Simulation summary

Crystal  Case  Functional  Remark  Result
[Co(NH₃)₅(H₂O)]^2+ + NH₃ <=> [Co(NH₃)₆]^2+ + H₂O (aqueous)  -  ωB97M-V/SMD//B3LYP-D4 with 12 explicit outer waters  this method missed its lab check; the method's mean absolute error on like measurements is 1.8 log units; a structure keeps a stray imaginary mode  log10 of the binding constant at 25 °C 0.8; standard Gibbs energy of reaction at 25 °C -4.4 kJ/mol
aqueous complexation of [Cu(NH₃)₄(H₂O)₂]²⁺ by NH₃ yielding [Cu(NH₃)₅]²⁺ + 2 H₂O  -  PBE0-D3(BJ)/SMD//B3LYP-D4 with no outer waters  the same calculation in ωB97M-V/SMD missed its lab check; the method's mean absolute error on like measurements is 8.8 log units  log10 of the binding constant at 25 °C 3.4
complex formation step Ni(NO₃)₂(H₂O)₄ + NO₃⁻ ⇄ Ni(NO₃)₃(H₂O)₃⁻ + H₂O in aqueous medium  ligand, in any protonation state: nitrate  PBE0-D3(BJ)/SMD//B3LYP-D4 with 12 explicit outer waters  the same calculation in ωB97M-V/SMD missed its lab check; the method's mean absolute error on like measurements is 2.2 log units  log10 of the binding constant at 25 °C -1.5
complex formation equilibrium [Sc(H₂O)₇]³⁺ + C₄H₄O₆²⁻ ⇄ [Sc(C₄H₄O₆)(H₂O)₄]⁺ + 3 H₂O in aqueous medium  ligand, in any protonation state: L-tartrate  ωB97M-V/SMD//B3LYP-D4 with no outer waters  this method missed its lab check; the method's mean absolute error on like measurements is 8.1 log units  log10 of the binding constant at 25 °C 18.8; standard Gibbs energy of reaction at 25 °C -107.4 kJ/mol
Ag(H₂O)₄+ + CN- = Ag(CN)(H₂O) + 3 H₂O (in aqueous solution)  ligand, in any protonation state: cyanide  ωB97M-V/SMD//B3LYP-D4 with 12 explicit outer waters  this method missed its lab check; the method's mean absolute error on like measurements is 1.8 log units  log10 of the binding constant at 25 °C 10.3; standard Gibbs energy of reaction at 25 °C -59.0 kJ/mol
displacement of H₂O from [MoF₅(H₂O)]⁻ by F⁻ to form [MoF₆]²⁻ in water  -  ωB97M-V/SMD//B3LYP-D4 with 12 explicit outer waters  this method missed its lab check; the method's mean absolute error on like measurements is 1.8 log units  log10 of the binding constant at 25 °C -0.7; standard Gibbs energy of reaction at 25 °C 3.8 kJ/mol
[Zn(H₂O)₆]²⁺ + H₂PO₄⁻ = [Zn(H₂PO₄)(H₂O)₅]⁺ + H₂O (aqueous)  ligand, in any protonation state: phosphate  ωB97M-V/SMD//B3LYP-D4 with no outer waters  this method missed its lab check; the method's mean absolute error on like measurements is 8.1 log units  log10 of the binding constant at 25 °C 5.1; standard Gibbs energy of reaction at 25 °C -29.0 kJ/mol
stepwise complex formation equilibrium [IrCl₃(H₂O)₃] + Cl⁻ ⇌ [IrCl₄(H₂O)₂]⁻ + H₂O in aqueous medium  -  ωB97M-V/C-PCM//B3LYP-D4 with no outer waters  the same calculation in ωB97M-V/SMD missed its lab check  log10 of the binding constant at 25 °C 7.3
[Pt(NH₃)₂(H₂O)₂]^2+ + NH₃ <=> [Pt(NH₃)₃(H₂O)]^2+ + H₂O (aqueous)  -  DLPNO-CCSD(T)/CBS//B3LYP-D4 plus ωB97M-V/SMD solvation with no outer waters  the same calculation in ωB97M-V/SMD missed its lab check; the method's mean absolute error on like measurements is 9.5 log units  log10 of the binding constant at 25 °C 14.3
aqueous equilibrium [Al(H2O)6]³⁺ + C6H5O7³⁻ ⇌ [Al(C6H5O7)(H2O)3] + 3 H2O  ligand, in any protonation state: citrate  ωB97M-V/C-PCM//B3LYP-D4 with no outer waters  the same calculation in ωB97M-V/SMD missed its lab check  log10 of the binding constant at 25 °C 54.0
binding of the C₅H₇O₂⁻ anion to [Sn(H₂O)₅]²⁺ yielding [Sn(C₅H₇O₂)(H₂O)₂]⁺ + 3 H₂O in water  ligand, in any protonation state: acetylacetonate  r2SCAN-D4/SMD//B3LYP-D4 with 12 explicit outer waters  the same calculation in ωB97M-V/SMD missed its lab check; the method's mean absolute error on like measurements is 1.9 log units  log10 of the binding constant at 25 °C 5.0
formation of dissolved [Co(SO₄)(H₂O)₅] from [Co(H₂O)₆]²⁺ and SO₄²⁻ in water with release of H₂O  ligand, in any protonation state: sulfate  r2SCAN-D4/SMD//B3LYP-D4 with no outer waters  the same calculation in ωB97M-V/SMD missed its lab check; the method's mean absolute error on like measurements is 8.8 log units  log10 of the binding constant at 25 °C 11.8
reaction [Co(H₂O)₆]³⁺ + H₃SiO₄⁻ ⇌ [Co(H₃SiO₄)(H₂O)₅]²⁺ + H₂O in aqueous solution  ligand, in any protonation state: silicate  r2SCAN-D4/SMD//B3LYP-D4 with 12 explicit outer waters  the same calculation in ωB97M-V/SMD missed its lab check; the method's mean absolute error on like measurements is 1.9 log units  log10 of the binding constant at 25 °C 5.5
the aqueous equilibrium [Au(H2O)4]³⁺ + CH2N5⁻ ⇌ [Au(CH3N5)(OH)(H2O)2]²⁺ + H2O  ligand, in any protonation state: 5-aminotetrazolate  r2SCAN-D4/SMD//B3LYP-D4 with no outer waters  the same calculation in ωB97M-V/SMD missed its lab check; the method's mean absolute error on like measurements is 8.8 log units  log10 of the binding constant at 25 °C 40.8
binding of the C₂H₂N₃⁻ anion to [Cd(H₂O)₇]²⁺ yielding [Cd(C₂H₂N₃)(H₂O)₅]⁺ + 2 H₂O in water  ligand, in any protonation state: 1,2,4-triazole  DLPNO-CCSD(T)/CBS//B3LYP-D4 plus ωB97M-V/SMD solvation with no outer waters  the same calculation in ωB97M-V/SMD missed its lab check; the method's mean absolute error on like measurements is 9.5 log units  log10 of the binding constant at 25 °C 10.2
the aqueous equilibrium [Cr(H2O)6]³⁺ + CH2N5⁻ ⇌ [Cr(CH3N5)(OH)(H2O)4]²⁺ + H2O  ligand, in any protonation state: 5-aminotetrazolate  r2SCAN-D4/SMD//B3LYP-D4 with 12 explicit outer waters  the same calculation in ωB97M-V/SMD missed its lab check; the method's mean absolute error on like measurements is 1.9 log units  log10 of the binding constant at 25 °C 5.7